| Crystal | Space group | Method | Result |
|---|---|---|---|
| C7H16N2O4 | P21 | r²SCAN+rVV10 | Bader volume averaged over C sites 7.1 Å^3; Bader volume averaged over H sites 5.1 Å^3; Bader volume averaged over O sites 17.5 Å^3; Bader volume averaged over N sites 12.9 Å^3 |
| B$_2$CdFKO$_6$Zn$_2$ | P-31c, No. 163 | DFT-r2SCAN | Bader volume averaged over K sites 19.7 Å^3; Bader volume averaged over Cd sites 13.9 Å^3; Bader volume averaged over Zn sites 10.5 Å^3; Bader volume averaged over B sites 1.7 Å^3; Bader volume averaged over O sites 14.8 Å^3; Bader volume averaged over F sites 16.0 Å^3 |